With rev-vdW-DF2, we obtain for Ta(C<sub>2</sub>H<sub>5</sub>)F<sub>4</sub> adspecies on the Al termination of Al<sub>3</sub>Ta(110) (remark: some starts fell apart, so it may be short-lived) a minimum Ta-Ta bond length between adsorbate and surface of 2.71 Å, a shortest adsorbate-to-substrate Ta–Al bond distance of 2.95 Å, a shortest adsorbate-to-substrate F–Al bond distance of 1.81 Å, a Ta–C bond length in the adsorbate of 2.21 Å, a d_C–C of the adsorbed species of 1.54 Å and a longest Ta–F bond in the adsorbed species of 2.19 Å.